Simulation summary

hcp Zn [P63/mmc] by vdW-DF2 => bulk modulus 58 GPa; vs measured: bulk modulus = 69 GPa (polycrystal, wrought, commercial purity)
ferroelectric orthorhombic HfO₂ by r²SCAN => bulk modulus 223 GPa; vs measured: HfO2 (PbCl2 type, Pnma): bulk modulus = 340 GPa
CdS [P6₃mc, #186], at the lattice parameters of CdSe by PBEsol => bulk modulus 32 GPa; vs measured: unstrained CdS (hexagonal, P63mc): bulk modulus = 59 GPa (293 K, polycrystal average from single-crystal data)
Ba₂HfO₆Ta [P4/mmm, #123] by MACE-MPA-0 (machine-learned potential) => bulk modulus 156 GPa
CoIrPt₂Si₈ [R3m, #160] by PET-OMat-S (machine-learned potential) => bulk modulus 153 GPa
L12 Pd₃Sc [Pm3̄m, #221] by PBEsol => bulk modulus 173 GPa
1T-HfSe₂ by PBE+D3(BJ) => bulk modulus 37 GPa
Cu₂HgO₄ [I4₁/amd, #141] by SevenNet-0 (machine-learned potential) => bulk modulus 49 GPa
PbGe3 [Cmcm] by LDA => bulk modulus 54 GPa
wurtzite MgO by PBE => bulk modulus 115 GPa; vs measured: MgO (Fm-3m): bulk modulus = 162.8 GPa (single crystal, adiabatic, ultrasonic)
Al₃Co₃TaTi [Pmm2, #25] by EAM (force field) (remark: doubtful: it relaxed to a cell whose proportions differ from the given one's by over 8%) => bulk modulus 139 GPa
ordered Sb₂Se₀.₅Te₂.₅ [C2/m, #12] by PBE+D3(BJ) => bulk modulus 39 GPa